Computed values

Calculations on a neutral Al antisite on the Ru site (Al_Ru) in AlCoRhRu (space group No. 156) (relative to the pure elements, supercell of 36 atoms) with DFT-PBEsol yield an E_form of -0.62 eV.
With r²SCAN+rVV10, we obtain for the (10-10) surface of Ni3Ga2Al (space group P-3m1) (10.5 Å film) a surface energy of 1.99 J m⁻².
Calculations on the neutral Zr vacancy (V_Zr) (next to 5 N and 2 O) in N5O2Zr5 (space group No. 12) (relative to the pure elements, supercell of 36 atoms) with DFT-PBEsol yield an E_form of 7.41 eV.
Calculations on MgO4V2 (space group No. 141) with r²SCAN-L (remark: doubtful: the cells may differ in a second way, such as a distortion that only some of them made, so their differences needn't come from the stated change) yield an electronic DOS in a window of about ±0.4 eV centered on the Fermi energy of 0.523 states/eV per atom.
Calculations on a (001) film of Pd2Ni (about 12 Å thick ({110} on the underlying cubic axes)) with DFT-PBEsol yield a total magnetic moment per atom of 0.54 Bohr magnetons per atom.
Calculations on the neutral Se vacancy (V_Se) (next to 3 Sc) in GeSbScSe4 (space group No. 160) (supercell size: 28 atoms) with DFT (LDA) yield an electronic DOS in a window of about ±0.4 eV centered on the Fermi energy of 0.315 states/eV per atom.
With DFT-PBEsol, we obtain for a Si substitutional on Sb (Si_Sb) in FrMnSb (space group No. 129) (1 out of 8) (remark: doubtful: the moment doesn't fit the electron count, so bands are partly filled on this k-mesh) a calculated largest spacing between adjacent energy levels near the Fermi level of 0.294 eV and a calculated energy gap between occupied and unoccupied states of 0.000 eV.
Calculations on a sheet of Ga2SeS (space group R3m) (1 layer) with rev-vdW-DF2 yield an electron effective mass m* of 0.19 m0.